Calculated properties

hydroxylated wurtzite ZnO(0001) (5.6 bridging OH/nm²), surface O atom (bonded to H and Zn, and to Cl of the adsorbate; donating an H bond to O; 0.5 Å above the adsorbate-free surface's top heavy atom) beside intact adsorbed ClF3, coverage 0.92 per nm² by r²SCAN ΔSCF on r²SCAN+rVV10 geometries (remark: its lab check passed, but had no case like this; the slab has an unscreened polarization field; partly dissociated, with a bond stretched by over 18%; at best metastable, as a reacted form is lower; a bond of the surface opens) -> final-state component of the O 1s CLS (referenced to the substrate line) 0.46 eV